r2SCAN+rVV10 run on a free-standing (011) film of 8 cation layers cut from polar orthorhombic (Pca21) Hf0.5Zr0.5O2, polar axis c, Hf and Zr in alternate planes, with 1 × (O replaced by 2 Cl) on each face per 37 Å² cell, faces named by its polarization as cut (remark: not checked against measurements; the film left that phase as it relaxed, and what it became depends on the search) finished: mean nearest-neighbor cation–anion distance in cation layer 1 from the polarization's positive face = 2.153 Å, mean nearest-neighbor cation–anion distance in cation layer 2 from the polarization's positive face = 2.174 Å, mean nearest-neighbor cation–anion distance in cation layer 3 from the polarization's positive face = 2.139 Å, mean nearest-neighbor cation–anion distance in cation layer 4 from the polarization's positive face = 2.144 Å, mean nearest-neighbor cation–anion distance in cation layer 5 from the polarization's positive face = 2.139 Å, mean nearest-neighbor cation–anion distance in cation layer 6 from the polarization's positive face = 2.145 Å
r2SCAN+rVV10 run on 3-cation-layer free-standing (0001) slab of hexagonal wurtzite GaN (P63mc), bare, faces named by its polarization as cut (remark: not checked against measurements; the film left that phase as it relaxed, and what it became depends on the search) finished: mean nearest-neighbor cation–anion distance in cation layer 1 from the polarization's positive face = 1.841 Å, mean nearest-neighbor cation–anion distance in cation layer 2 from the polarization's positive face = 1.840 Å, mean nearest-neighbor cation–anion distance in cation layer 3 from the polarization's positive face = 1.841 Å
r2SCAN+rVV10 run on a free-standing (111) film of 5 cation layers cut from non-polar orthorhombic (Pbcn) HfO2, indexed on a 4.9 × 5.7 × 5.2 Å cell, with 2 × (O replaced by NH) on each face per 48 Å² cell (remark: not checked against measurements; it may have no barrier to the lower form; sensitive to the arrangement of H; only metastable) finished: bond length averaged over cation layer 1 counting inward from the surface with the higher vacuum level E_vac = 2.065 Å, bond length averaged over cation layer 2 counting inward from the surface with the higher vacuum level E_vac = 2.082 Å, bond length averaged over cation layer 3 counting inward from the surface with the higher vacuum level E_vac = 2.078 Å, bond length averaged over cation layer 4 counting inward from the surface with the higher vacuum level E_vac = 2.095 Å, bond length averaged over cation layer 5 counting inward from the surface with the higher vacuum level E_vac = 2.099 Å
r2SCAN+rVV10 run on freestanding ZrO₂ membrane with (101) faces and 2 cation layers, derived from the tetragonal P42/nmc polymorph, both surfaces with 4 × (2 F in place of one O) per 45 Å² cell each, indexed to a 3.6 Å × 3.6 Å × 5.2 Å cell (remark: not checked against measurements; the film left that phase as it relaxed, and what it became depends on the search; the phase may yet survive in DFT) finished: bond length averaged over cation layer 1 as counted from each of the two surfaces = 2.094 Å
r2SCAN+rVV10 run on a free-standing (100) film of 7 cation layers cut from anatase (I41/amd) TiO2, bare (remark: not checked against measurements) finished: bond length averaged over cation layer 1 as counted from each of the two surfaces = 1.881 Å, bond length averaged over cation layer 2 as counted from each of the two surfaces = 1.952 Å, bond length averaged over cation layer 3 as counted from each of the two surfaces = 1.937 Å, bond length averaged over cation layer 4 as counted from each of the two surfaces = 1.956 Å
r2SCAN+rVV10 run on free-standing α-Ga₂O₃(011̄2) slab (corundum, R3̄c) with 10 cation layers, bare slab, Miller indices for a 5.0 × 5.0 × 13.4 Å cell (remark: not checked against measurements) finished: bond length averaged over cation layer 1 as counted from each of the two surfaces = 1.941 Å, bond length averaged over cation layer 2 as counted from each of the two surfaces = 1.994 Å, bond length averaged over cation layer 3 as counted from each of the two surfaces = 1.976 Å, bond length averaged over cation layer 4 as counted from each of the two surfaces = 1.983 Å, bond length averaged over cation layer 5 as counted from each of the two surfaces = 1.985 Å
r2SCAN+rVV10 run on free-standing (100) film of 5 cation layers cut from body-centred tetragonal (P42/mnm) AlN, bare slab, Miller indices for a 5.3 × 5.3 × 3.1 Å cell (remark: not checked against measurements) finished: bond length averaged over cation layer 1 as counted from each of the two surfaces = 1.831 Å, bond length averaged over cation layer 2 as counted from each of the two surfaces = 1.874 Å, bond length averaged over cation layer 3 as counted from each of the two surfaces = 1.880 Å
r2SCAN+rVV10 run on 14-cation-layer free-standing (112̄0) slab of hexagonal wurtzite ZnO (P63mc), nothing adsorbed on either face (remark: not checked against measurements) finished: bond length averaged over cation layer 1 as counted from each of the two surfaces = 1.889 Å, bond length averaged over cation layer 2 as counted from each of the two surfaces = 1.966 Å, bond length averaged over cation layer 3 as counted from each of the two surfaces = 1.971 Å, bond length averaged over cation layer 4 as counted from each of the two surfaces = 1.969 Å, bond length averaged over cation layer 5 as counted from each of the two surfaces = 1.968 Å, bond length averaged over cation layer 6 as counted from each of the two surfaces = 1.968 Å
r2SCAN+rVV10 run on cubic MgO (100) slab model (rock salt, Fm-3m, 8 cation layers, no substrate), 2×2 cell, with 2 × (O replaced by 2 F) on each face per 35 Å² cell (remark: not checked against measurements) finished: bond length averaged over cation layer 1 as counted from each of the two surfaces = 1.931 Å, bond length averaged over cation layer 2 as counted from each of the two surfaces = 2.103 Å, bond length averaged over cation layer 3 as counted from each of the two surfaces = 2.095 Å, bond length averaged over cation layer 4 as counted from each of the two surfaces = 2.094 Å
r2SCAN+rVV10 run on free-standing SnO₂ in the rutile structure (P42/mnm, (100) slab, thickness = 2 cation layers), nothing adsorbed on either face (remark: not checked against measurements) finished: bond length averaged over cation layer 1 as counted from each of the two surfaces = 2.047 Å